DFT results

| compound | symmetry | system | functional | remark | result | experimental value |
|---|---|---|---|---|---|---|
| NiSrF6 | No. 166 | (11-20) slab, 3.6 Å thick film | r²SCAN | - | E_vac − E_CBM 6.92 eV | - |
| rutile SnO2 | - | (101) slab, 5.3 Å thick film | PBEsol | - | E_vac − E_CBM 6.42 eV | SnO2 (P42/mnm): electron affinity 4.8 eV |
| MoNbTa2Se8 | No. 187 | - | HSE06 | - | density of electronic states g(E) within roughly 0.4 eV on either side of the Fermi level 0.434 states/eV per atom | - |
| PdKH | No. 63 | (100) slab, 5.4 Å thick film | HSE06 | - | computed Eg (direct) 1.852 eV | - |
| VW3S5Se3 | No. 156 | neutral S antisite on the Se site (S_{Se}) (site 3 of 3), simulation box of 36 atoms | r²SCAN | - | density of electronic states g(E) within roughly 0.4 eV on either side of the Fermi level 0.101 states/eV per atom; spin polarization near the Fermi level -41.17 %; total spin moment per cell 2.905 μ_B; largest local spin magnetic moment μ_spin 0.971 μ_B | - |
| GaIn2Sc3N6 | No. 164 | neutral O interstitial defect (O_{i}), pure-element reservoirs, 36-atom supercell | PBEsol | - | formation energy -0.06 eV | - |
| Ga3PtSr | No. 63 | - | MACE-MPA-0 (machine-learned potential) | - | formation energy from the elements -0.69 eV/atom | - |
| Zr5Si3N | No. 193 | - | r2SCAN+D3(BJ) | - | density of electronic states g(E) within roughly 0.4 eV on either side of the Fermi level 0.401 states/eV per atom | - |
| ZnNiRh4 | - | (100)-oriented film, thickness ≈ 13 Å, indices referred to the ordered cell | HSE12s | - | work function Φ 4.78 eV | - |
| ZrTiGeSi3 | C2221 | neutral Zr-on-Si antisite (14-fold site), 36-atom cell, from the pure elements | LDA | doubtful: it includes the strain energy of another functional's geometry | formation energy 0.65 eV | - |
| ZrICl | No. 12 | 2D sheet, 2-layer stack | HSE06+D3 | - | E_vac − E_CBM 3.31 eV | - |
| GeBi4STe6 | No. 164 | Br at the Te position (Br_{Te}) (site 3 of 3), on 1 of 18 sublattice sites | SevenNet-0 (machine-learned potential) | doubtful: it includes the strain energy of another functional's geometry | substitution energy -0.66 eV | - |